Q: What does a mean-field microkinetic model on r2SCAN+rVV10//rev-vdW-DF2 (worse than guessing on published processes) give for thermal ALD of Ru on Ru(10-15) from Ru(PhEt)(chd), then H2O (doses: 10 Pa for 2 s then 100 Pa for 10 s, with 5 s purges, PhEt: ethylbenzene, chd: 1,3-cyclohexadiene) (remark: this model missed its lab check; every site acts as a step edge in the model; the precursor already loosens a ligand as it lands; the model has no sink for the precursor's carbon, so any that stays limits growth; unlimited, CVD-like growth from an endless supply of gas, with solid C favoured)?
A: The net GPC (Ru, 400 °C) is 180 atoms/nm².